Calculated properties

formula, system, functional, remark, share of the conduction band minimum on layer 2 from the bottom [%], share of the conduction band minimum on layer 3 from the bottom [%]
"stack of MoSe2, WSe2 and WSe2 (bottom to top) in AbA BaB CbC stacking", "bottom-up stacking notation, uppercase anions, strained into a commensurate 1×1 cell", HSE06 on r2SCAN+rVV10 geometries, not checked against measurements, 0.00, 0.00
3-layer MoS2 slab with the stacking sequence AbA BcB CaC, "stacking written from the bottom layer up, anion sites capitalized", r2SCAN+rVV10, not checked against measurements, 0.00, 0.00
"stack of MoS2, WS2 and WS2 (bottom to top) in AbA BcB AbA stacking", "bottom-up stacking notation, uppercase anions, strained into a commensurate 1×1 cell", HSE06 on r2SCAN+rVV10 geometries, not checked against measurements, 0.00, 0.00
"stack of α-In2Se3-type In2S3 (fourfold side up), α-In2Se3-type In2S3 (fourfold side down) and α-In2Se3-type In2S3 (fourfold side up) (bottom to top) in AcBbA BcCaB CbAaC stacking", "stacking written from the bottom layer up, anion sites capitalized", r2SCAN+rVV10, not checked against measurements, 49, 11
3-layer stack of GaSe in AbbA BccB AbbA stacking, "stacking written from the bottom layer up, anion sites capitalized", HSE06 on r2SCAN+rVV10 geometries, not checked against measurements, 41, 29
3-monolayer-thick WS2 film stacked as AbA CaC AbA, "stacking written from the bottom layer up, anion sites capitalized", r2SCAN+rVV10, not checked against measurements, 100, 0.00
"a stack of α-In2Se3-type Ga2Se3 (fourfold side up), α-In2Se3-type Ga2Se3 (fourfold side up) and α-In2Se3-type Ga2Se3 (fourfold side down) (bottom to top) in AcBbA BaCcB CaAbC stacking", "sites lettered from the bottom, anions in capitals", r2SCAN+rVV10, "not checked against measurements; rough, as the gap is nearly or fully closed", 48, 49
3-layer stack of MoSi2N4 in AbBcBbA BcCaCcB CbBaBbC stacking, "stacking written from the bottom layer up, anion sites capitalized", HSE06 on r2SCAN+rVV10 geometries, not checked against measurements, 50, 50
a 3-layer stack of H-MoTe2 in AbA BaB AbA stacking, "sites lettered from the bottom, anions in capitals", r2SCAN+rVV10, not checked against measurements, 50, 25